Simulation summary

Q: What does rev-vdW-DF2//r²SCAN+rVV10 give for the reaction Zr* + 4 F* + 4 iPrOH(g) → Zr(OiPr)4(g) + 4 HF(g) at the added Zr atom (originally bonded to 6 F) on β-ZrF4(100) with one added ZrF4 unit (1.54 nm² cell) (remark: r2SCAN+rVV10 missed its lab check on which materials etch)?
A: The overall reaction energy, normalised to the number of atoms removed is 3.05 eV.

Task: estimate the ωB97M-V//r²SCAN+rVV10 result for the reaction Al* + 3 HCl(g) + en(g) → Al vacancy holding 3 H + AlCl3(en)(g) (en = ethylenediamine) at a top Al atom (originally bonded to 3 O) on adsorbate-free α-Al2O3(0001) (lateral cell area of 1.37 nm²) (remark: not checked against measurements).
Answer: overall reaction energy, normalised to the number of atoms removed -3.28 eV